First-principles data

1. Al₂Nb₃C (P4₁32), Cu in dilute solid solution: DFT (r2SCAN) (remark: it replaces Al) dissolution enthalpy under solute-saturated conditions 0.25 eV, volume change of the host lattice -2.1 Å³ per solute atom
2. CaMnBi2 (P4/nmm), dilute Si solute: r2SCAN+rVV10 (remark: it replaces Bi) dissolution enthalpy under solute-saturated conditions 1.37 eV, volume change of the host lattice -12.4 Å³ per solute atom